First-principles data

a-In–Ga–Zn–O with cation ratio In:Ga:Zn = 1:1:4, Zn atom (bonded to 4 O; 2.64 Å from the defect) at interstitial H (charge -1; as a hydroxyl; nearest metals Ga at 2.5 Å, Zn at 2.6 Å, Zn at 2.6 Å, In at 2.6 Å and Zn at 2.7 Å) by r²SCAN (remark: such values missed their lab check; a learned potential made the glass; it may ionize in a larger cell; metals trap two of the electrons, and in HSE06 such forms are almost never as stable as charge +1; the sign means little, as η is near 1) -> C_Q (e²qQ/h) of ⁶⁷Zn 23.9 MHz, EFG asymmetry parameter η 0.96
Σ13 (510)[001] symmetric tilt grain boundary in CsCl-type IrAl by r²SCAN -> smallest distance between two Al atoms 2.58 angstrom, minimum Al-Ir distance 2.47 angstrom, smallest distance between two Ir atoms 2.60 angstrom
gaseous carbonyl fluoride (COF2), F atom (bonded to C; one of 2 alike), isolated molecule by r2SCAN on r2SCAN+rVV10 geometries -> net Bader charge of the fluorine atom in the ground state -0.64 e, final-state Bader charge of F, including the core-hole charge 0.09 e
gas-phase reaction AsH2(nPr) → AsH3 + propene by ωB97M-V//PBE0-D3(BJ) (remark: not checked against measurements) -> ΔH_rxn at 298 K 86.2 kJ mol⁻¹, ΔGr at 298 K and 1 bar 40 kJ mol⁻¹, ΔGr at 500 K and 1 bar 9 kJ mol⁻¹, ΔGr at 700 K and 1 bar -23 kJ mol⁻¹
gas-phase ion-pair dissociation e⁻ + GeH2I2 → GeH2I⁺ + I⁻ + e⁻ by r2SCAN-D4//ωB97X-D3(BJ) (remark: not checked against measurements) -> 0 K thermochemical threshold energy 7.44 eV
hydroxylated m-ZrO2(-111) at a bridging OH coverage of 4.5 nm⁻², C atom (in C4H9S; bonded to 2 H, C and S) of reacted BuSH (split into C4H9S (on Zr) and H (on O)), coverage = 0.75/nm2 by r2SCAN on r2SCAN+rVV10 geometries (remark: other products may be lower) -> net Bader charge of the carbon atom in the ground state -0.04 e, final-state Bader charge of C, including the core-hole charge -1.06 e, adsorbate Bader electron gain in the core-hole state (overstates charge transfer) 0.19
amorphous SiO2 with a surface OH density of 4.1 nm⁻², band of the antisymmetric Si-Cl stretch of Cl bonded to Si (one mode per cell) at the reacting site after the step O-H* + SiHCl3 → O-SiHCl2* + HCl, supercell cross-section 1.5 nm² by rev-vdW-DF2 (remark: one small patch, and a learned potential made the glass; the product may have lower forms) -> ⟨d⟩ of the stretching bonds 2.053 angstrom
Ru(0001) surface with a 1/4 ML p(2×2) oxygen adlayer in hcp hollow sites, Cl atom (bonded to Ru of the surface; one of 3 alike) of reacted SnCl4 (split into Cl3Sn (on O and Ru) and Cl (on Ru)), coverage = 0.99/nm2 by r2SCAN on r2SCAN+rVV10 geometries (remark: other products may be lower) -> net Bader charge of the chlorine atom in the ground state -0.58 e, final-state Bader charge of Cl, including the core-hole charge -0.02 e, adsorbate Bader electron gain in the core-hole state (overstates charge transfer) 0.54
amorphous Ga-Zn oxide (Ga:Zn = 2:1), H atom (neighbours Ga at 1.57 Å (which has 3 O); nearest O at 2.38 and 2.42 Å) at an O vacancy holding one H (charge -1; as H on metal; the missing O was bonded to 2 Ga and 1 Zn; nearest metals Ga at 1.4 Å, Zn at 1.5 Å, Ga at 2.1 Å, Zn at 3.1 Å and Ga at 3.3 Å) by LAK on r2SCAN geometries (remark: such values missed their lab check, which had only other elements; a learned potential made the glass; metals trap two of the electrons, and in HSE06 such forms are almost never as stable as charge +1) -> quadrupolar coupling C_Q(²H) 0.079 MHz, EFG asymmetry parameter η 0.12
amorphous InGaZnO4 generated with a cooling rate of 3 K/ps, O atom (bonded to 2 In and 1 Ga; to 2 In, 1 Ga and 1 Zn without the defect; 3.67 Å from the defect) at an O vacancy (charge +2; the missing O was bonded to 2 Ga and 1 Zn; nearest metals Ga at 1.9 Å, Zn at 1.9 Å, Ga at 2.0 Å, Zn at 3.2 Å and Zn at 3.3 Å) by r²SCAN (remark: not checked against measurements; a learned potential made the glass; without the cell's charged background, about 0.2 eV higher per unit of positive charge; with the core hole its sign may differ) -> initial-state O 1s core-level binding energy shift relative to the O average in the defect-free film -0.36 eV, ΔEB(O 1s, initial state) with respect to the same site in the defect-free cell -0.22 eV
Al5Mo [R-3c], antisite Al on the Mo sublattice by r²SCAN -> defect relaxation volume (192-site supercell) 5.6 Å3
Al2O3(0001) (α phase, clean surface), ordered monolayer of the thiol C11H25NS (R-SH → RS* + H*, R = 11-aminoundecyl, H* on a surface anion), 3.41 molecules per square nanometre, with 2 in the computational cell by optB88-vdW on rev-vdW-DF2 geometries (remark: not checked against measurements) -> grafting energy per molecule from the vapour onto the ungrafted surface (favourable when negative) -2.79 eV
β-CSi, B-for-C substitution, 3C structure, net charge +1, electron spin 1, approximate point group C3v by r2SCAN on HSE06 geometries (remark: the ground state is unsure) -> N↑ − N↓ summed over all B atoms 0.54 electrons, N↑ − N↓ summed over all C atoms 1.14 electrons, N↑ − N↓ summed over all Si atoms 0.32 electrons
H–O bond scission of OH* to H* + O* over Cu(111) by optB88-vdW//rev-vdW-DF2 (remark: the same calculation in rev-vdW-DF2 missed its lab check) -> intrinsic activation energy of the surface step, from the adsorbed reactant 1.68 eV
the aqueous cleavage of the Ge-Si bond of GeH2(SiH3)-SiH3 (a cluster model of SiGe) by HF2⁻ with NH4⁺, 3 further explicit waters, etchant at 1 mol/L, its parts already together, direct path with no adduct by PBE0-D3(BJ)/SMD//B3LYP-D4 (remark: this method missed its lab check; the change with temperature is unreliable; ωB97M-V's barriers for Ge and SiGe are far above those from measured etch rates) -> decadic logarithm of the Eyring–Polanyi rate per bond in s⁻¹ at 80 °C with the pre-formed etchant complex at 1 mol dm⁻³ -13.0
SiMe3(NHSiMe3) adsorbed on a free sheet of graphene, coverage 0.77 per nm², intact by r2SCAN+rVV10 -> net atoms-in-molecules (Bader) charge on the adsorbate 0.00 e, Φ(with adsorbate) − Φ(without adsorbate) -0.11 eV
bare W(110), reaction [C2H5O]* + Hf(NEtMe)4 → NEtMe* + [C2H5O]Hf(NEtMe)3 (Hf(NEtMe)4 = tetrakis(ethylmethylamido)hafnium) at a full inhibitor layer of ethanol (bound by EtOH → C2H5O* + ½ H2; 6.7 per nm²), less one molecule per cell,, 1.48 nm² cell, gas at 10 Pa by transition-state theory on r2SCAN+rVV10 (remark: not checked against measurements; an inhibitor lifts off the surface, over an unknown barrier; from a constrained structure, not a true saddle; the reference layer relaxed to a lower form; with estimated vibrations) -> log10 of the forward prefactor in s⁻¹ at 250 °C, with the adsorbed state as the initial state 9.4, log10 of the surface reaction rate constant relative to the adsorbed state, k in s⁻¹, T = 250 °C -21.0
β-Si3N4(0001) slab with 6.0 NH2 and 6.0 NH surface sites per nm², reaction N-SiH3* + NH2 → N-SiH2* + NH3 (hydrogen abstraction by a radical; following N-H* + SiH3(NiPr2) → N-SiH3* + HNiPr2; the grafted Si is bonded to one NH of the surface), slab area 1.50 nm² per cell by HSE06-D3(BJ)//r2SCAN+rVV10 -> calculated thin-slab band gap including surface states before the reaction 4.34 eV, highest occupied orbital energy E_HOMO of the unreacted slab (vacuum level at zero) -5.14 eV, lowest unoccupied energy level of the starting slab with respect to vacuum -0.81 eV, calculated E_LUMO − E_HOMO of the thin slab in the TS configuration (surface states counted) 2.20 eV, calculated post-reaction bandgap of the thin slab with surface states included and any volatile product desorbed 2.68 eV, post-reaction HOMO level of the slab relative to E_vac (any gaseous by-product removed) -4.69 eV
La,Sc-codoped polar orthorhombic (Pca2_1) HfO2 with La on 6.25% and Sc on 6.25% of the cation sites and compensating vacancies on 3.12% of the O sites, zero external stress, one special quasi-random Hf28La2Sc2O62 cell, domain-wall-free switching with interchange of the spacer and polar layers by r2SCAN+rVV10 -> VTS per cation 33.68 Å3, calculated band gap (at the transition state) 4.2 eV
HfO2 [P21/c], baddeleyite form, lattice parameters a < b < c, monoclinic angle β = 100°, under (011)[-100] shear stress only by r²SCAN -> modulus of rigidity at low strain 112 GPa
reaction Ir(acac)(CO)2(g) → Ir(s) + 3/2 C2H2(g) + 4 CO(g) + 2 H2(g), acac: acetylacetonate by ωB97M(2) with measured sublimation enthalpies (remark: the same calculation in ωB97M-V missed its lab check) -> enthalpy change of the reaction at 298 K 6.64 eV
pyridine adsorbed on hydroxylated anatase TiO2(001), with 4.7 terminal OH per nm², coverage 0.78 per nm², intact by RPBE-D3//r2SCAN+rVV10 (remark: not checked against measurements; the real surface's reconstruction is left out) -> adsorption energy (negative if bound) -0.87 eV
gaseous BMe2(O2CH), name: (formato)dimethylborane by ωB97M-V//ωB97X-D3(BJ) (remark: not checked against measurements; the ion is at best metastable) -> adiabatic electron affinity -0.21 eV, vertical detachment energy of the anion 1.16 eV
face-centered cubic Rh, substitutional Mo atom neighboring a monovacancy, ground-state configuration along the migration path by GGA-PBEsol (remark: this method missed its lab check) -> minimum principal component of the elastic dipole tensor (positive = expansive) -6.1 eV, middle principal value of the elastic dipole tensor Pij (positive = expands the crystal) -6.1 eV, largest principal value of the elastic dipole tensor (positive for lattice expansion) -5.8 eV